First-principles data

Task: estimate the a collision-limit estimate on ωB97M(2)//PBE0-D3(BJ) result for the gas-phase reaction Co(MeCp)(cod) → Co(MeCp) + cod (cod: 1,5-cyclooctadiene) (remark: not checked against measurements; far from the other functionals).
Answer: upper-bound log10 k(p→∞) at 200 °C, with k in s⁻¹ -28.6, upper-bound log10 k(p→∞) at 300 °C, with k in s⁻¹ -19.8 and upper-bound log10 k(p→∞) at 400 °C, with k in s⁻¹ -13.7

Q: What does a collision-limit estimate on ωB97M-V//PBE0-D3(BJ) give for the gas-phase reaction GeH2Cl2 → GeH2Cl + Cl (remark: not checked against measurements)?
A: The upper-bound log10 k(p→∞) at 200 °C, with k in s⁻¹ is -26.6, the upper-bound log10 k(p→∞) at 300 °C, with k in s⁻¹ is -19.0 and the upper-bound log10 k(p→∞) at 400 °C, with k in s⁻¹ is -13.6.

Task: estimate the a collision-limit estimate on ωB97M-V//PBE0-D3(BJ) result for the gas-phase reaction GaCl2(NSi2H6) → GaCl2 + NSi2H6 (NSi2H6: disilylamido) (remark: not checked against measurements).
Answer: upper-bound log10 k(p→∞) at 200 °C, with k in s⁻¹ -22.1, upper-bound log10 k(p→∞) at 300 °C, with k in s⁻¹ -14.8 and upper-bound log10 k(p→∞) at 400 °C, with k in s⁻¹ -9.7

Q: What does a collision-limit estimate on ωB97M(2)//PBE0-D3(BJ) give for the gas-phase reaction ZrCl(OMe)3 → ZrCl(OMe)2 + OMe (remark: not checked against measurements)?
A: The upper-bound log10 k(p→∞) at 200 °C, with k in s⁻¹ is -32.4, the upper-bound log10 k(p→∞) at 300 °C, with k in s⁻¹ is -23.2 and the upper-bound log10 k(p→∞) at 400 °C, with k in s⁻¹ is -16.8.

Q: What does a collision-limit estimate on ωB97M(2)//PBE0-D3(BJ) give for the gas-phase reaction TiEt(NMe2)3 → Ti(NMe2)3 + Et (remark: not checked against measurements)?
A: The upper-bound log10 k(p→∞) at 200 °C, with k in s⁻¹ is -9.1, the upper-bound log10 k(p→∞) at 300 °C, with k in s⁻¹ is -4.1 and the upper-bound log10 k(p→∞) at 400 °C, with k in s⁻¹ is -0.6.

Task: estimate the a collision-limit estimate on PBE0-D3(BJ) result for the gas-phase reaction Al(Me-amd)3 → Al(Me-amd)2 + Me-amd (Me-amd: N,N'-dimethylacetamidinato) (remark: not checked against measurements).
Answer: upper-bound log10 k(p→∞) at 200 °C, with k in s⁻¹ -28.3, upper-bound log10 k(p→∞) at 300 °C, with k in s⁻¹ -19.8 and upper-bound log10 k(p→∞) at 400 °C, with k in s⁻¹ -13.8

Task: estimate the a collision-limit estimate on r2SCAN-D4//PBE0-D3(BJ) result for the gas-phase reaction Ba(OMe)2 → Ba(OMe) + OMe (remark: not checked against measurements).
Answer: upper-bound log10 k(p→∞) at 200 °C, with k in s⁻¹ -24.6, upper-bound log10 k(p→∞) at 300 °C, with k in s⁻¹ -17.4 and upper-bound log10 k(p→∞) at 400 °C, with k in s⁻¹ -12.4

Q: What does a collision-limit estimate on ωB97M(2)//PBE0-D3(BJ) give for the gas-phase reaction TaCl4(OH) → TaCl4 + OH (remark: not checked against measurements)?
A: The upper-bound log10 k(p→∞) at 200 °C, with k in s⁻¹ is -28.8, the upper-bound log10 k(p→∞) at 300 °C, with k in s⁻¹ is -20.7 and the upper-bound log10 k(p→∞) at 400 °C, with k in s⁻¹ is -15.0.

Q: What does a collision-limit estimate on ωB97M(2)//PBE0-D3(BJ) give for the gas-phase reaction AlMe2Cl(PH3) → AlMe2Cl + PH3 (remark: not checked against measurements; at the collision or kT/h limit)?
A: The upper-bound log10 k(p→∞) at 400 °C, with k in s⁻¹ is 13.1.

Q: What does a collision-limit estimate on CCSD(T)//PBE0-D3(BJ) give for the gas-phase reaction AlCl2(Me-amd) → AlCl(Me-amd) + Cl (Me-amd: N,N'-dimethylacetamidinato) (remark: not checked against measurements; a structure keeps a stray imaginary mode)?
A: The upper-bound log10 k(p→∞) at 200 °C, with k in s⁻¹ is -39.9, the upper-bound log10 k(p→∞) at 300 °C, with k in s⁻¹ is -29.9 and the upper-bound log10 k(p→∞) at 400 °C, with k in s⁻¹ is -23.0.

Task: estimate the a collision-limit estimate on ωB97M-V//PBE0-D3(BJ) result for the gas-phase reaction BiCl2(SH) → BiCl2 + SH (remark: not checked against measurements).
Answer: upper-bound log10 k(p→∞) at 200 °C, with k in s⁻¹ -6.9, upper-bound log10 k(p→∞) at 300 °C, with k in s⁻¹ -2.7 and upper-bound log10 k(p→∞) at 400 °C, with k in s⁻¹ 0.3

Q: What does a collision-limit estimate on r2SCAN-D4//PBE0-D3(BJ) give for the gas-phase reaction CoCp(CO)(NMe3) → CoCp(CO) + NMe3 (remark: not checked against measurements; a ground state's spin is unsure; at the collision or kT/h limit)?
A: The upper-bound log10 k(p→∞) at 400 °C, with k in s⁻¹ is 13.1.